DFT results

Task: estimate the transition-state theory on r²SCAN+rVV10 (no better than guessing on published processes) result for the initial uptake of tricarbonyl(trimethylenemethane)ruthenium after the inhibitor pivalic acid (100 Pa; a layer with a one-molecule gap in each cell wherever it stays) on bare TiN(100) versus amorphous SiO2 with 4.1 OH per nm² (precursor at 10 Pa) (remark: this method missed its lab check on sticking probabilities; first steps on ideal surfaces, not a film's selectivity; one patch of a glass that a learned potential made; the limits are for a further step that takes 1 s or no time; the reference surface relaxed to a lower form; the slab has a lower form; this approach missed its lab check on selectivity; uptake on SiO2 may be too high; uptake on TiN(100) is rough).
Answer: lower bound of log10 of the TiN(100)-to-SiO$_2$ uptake-rate ratio at 150 °C -22.3, lower bound of log10 of the TiN(100)-to-SiO$_2$ uptake-rate ratio at 250 °C -20.5, upper bound of the log10 uptake-rate ratio of TiN(100) to SiO$_2$ at 150 °C -12.6 and upper bound of the log10 uptake-rate ratio of TiN(100) to SiO$_2$ at 250 °C -9.3